{"compound": "Ga6Se5S", "space_group": "Cm, No. 8", "system": "isolated sheet, N = 2 layers", "method": "PBEsol+D3(BJ)", "remark": "doubtful", "ionization potential (IP) [eV]": 5.4}
{"compound": "Sr2NiCu", "system": "(10-10) slab, thickness t ≈ 7 Å (ordered-cell indices), Co substitution at the outermost Cu sites", "method": "GGA-PBEsol", "largest on-site spin moment [μB]": 1.669}